Calculated properties

Calculations on the band of the bend of OH bonded to Hf (one mode per cell) at the reacting site before the step O-H* + SiCl4 → O-SiCl3* + HCl on hydroxyl-terminated monoclinic HfO2(-111) with 2.3 terminal and 2.3 bridged OH per nm² (1.3 nm² cell) with r2SCAN+rVV10 (remark: such values missed their lab check in r2SCAN+rVV10) yield a harmonic vibrational frequency of 693 cm^-1.

With PBEsol, we obtain for the band of the O-H stretch of weakly hydrogen-bonded OH bonded to Si (one mode per cell) at the reacting site before the step O-SiMe3* + InMe3 → O-InMe2* + SiMe4 (earlier: SiMe3(NMe2) binds at O-H and loses NMe2 as HNMe2) on α-cristobalite SiO2(101) with 4.9 single silanols per nm² (1.6 nm² cell) (remark: such values missed their lab check in r2SCAN+rVV10) a harmonic vibrational frequency of 3601 cm^-1.

With PBEsol, we obtain for the band of the rock of GeH3 bonded to Sn (2 modes per cell) at the reacting site after the step Ge2H6(g) → GeH3* + GeH3* (at the two atoms of one dimer (bare Si and bare Sn)) on otherwise H-covered Si(001)-2×1 (2.4 nm² cell) (remark: the product may have lower forms) a harmonic vibrational frequency (intensity-weighted average) of 417 cm^-1.

With rev-vdW-DF2, we obtain for the band of the bend of OH bonded to Ga (the lower in wavenumber of 2 such; one mode per cell) at the reacting site after the step O-ZrCl3* + H2O → O-ZrCl2(OH)* + HCl (earlier: ZrCl4 binds at O-H and loses Cl as HCl) on amorphous InGaZnO4 slab bearing 6.9 OH per square nanometer of surface (1.2 nm² cell) (remark: such values missed their lab check in r2SCAN+rVV10; one small patch, and a learned potential made the glass; other bonds also changed, which the equation doesn't show; the product may have lower forms) a harmonic vibrational frequency of 817 cm^-1.

Calculations on the band of the antisymmetric N-C stretch of CH3 bonded to N (mixed with the rock of CH3 bonded to N; one mode per cell) at the reacting site before the step NMe2* + H* → HNMe2 (earlier: HNMe2 dissociates at a bond to H) on Mo(110) (clean) (1.1 nm² cell) with r2SCAN+rVV10 (remark: such values missed their lab check in r2SCAN+rVV10) yield a harmonic vibrational frequency of 1106 cm^-1.

With rev-vdW-DF2, we obtain for the band of the antisymmetric Al-O stretch of OH bonded to three Al (mixed with the bend of OH bonded to Al; motion of the slab's own bonds; 9 modes per cell) on hydroxylated α-Al2O3(0001) surface with 5.1 terminal and 5.1 bridging OH groups per nm² (1.4 nm² cell) (remark: such values missed their lab check in r2SCAN+rVV10) a harmonic vibrational frequency (intensity-weighted average) of 616 cm^-1.

With PBEsol, we obtain for the band of the Al-O stretch of O bonded to Al and Mo (mixed with the Mo-O stretch of O bonded to Al and Mo; one mode per cell) at the reacting site after the step MoO2Cl2 → MoO2Cl* + Cl* on bare AlN(10-10) (0.9 nm² cell) (remark: the product may have lower forms) a harmonic vibrational frequency of 651 cm^-1.

Calculations on the band of the bend of NH bonded to two Si (the higher in wavenumber of 2 such; one mode per cell) at the reacting site before the step N-MoF5* + NH3 → N-MoF4(NH2)* + HF (earlier: MoF6 binds at N-H and loses F as HF; one surface proton had also moved) on β-Si3N4(0001) surface terminated with 6.0 NH2 and 6.0 NH per nm² (1.5 nm² cell) with rev-vdW-DF2 (remark: such values missed their lab check in r2SCAN+rVV10) yield a harmonic vibrational frequency of 1202 cm^-1.